H-transfer step from adsorbed BHOH to the Mo(321) surface, BHOH* → BOH* + H* by r2SCAN+rVV10//rev-vdW-DF2 (remark: the same calculation in rev-vdW-DF2 missed its lab check) => transition-state energy relative to the adsorbed reactant 0.17 eV
reaction Ru(acac)2(CO)2* → Ru(acac)2(CO)* + CO* on Ru(0001) precovered with 5.0 H per nm², 1.59 nm² cell, acac: acetylacetonate by r2SCAN+rVV10//rev-vdW-DF2 (remark: the same calculation in rev-vdW-DF2 missed its lab check on clean surfaces' barriers; the search may have missed a lower arrangement of the layer) => transition-state energy relative to the adsorbed reactant 0.16 eV, change in apparent activation energy relative to the clean surface, both measured from the gas phase 0.18 eV
decomposition step of surface-bound cyclic CCH(O)CH₂CH₂CCHCH₂CH₂ to cyclic CCH(O)CH₂CH₂CCHCH₂CH plus adsorbed H on Rh(211) by RPBE//rev-vdW-DF2 => transition-state energy relative to the adsorbed reactant 0.30 eV
elementary step Ir(C₂H₅)F₅* + * → IrF₅* + C₂H₅* on Ir(111) by rev-vdW-DF2 (remark: this method missed its lab check; only an estimate, as no saddle converged) => transition-state energy relative to the adsorbed reactant 1.49 eV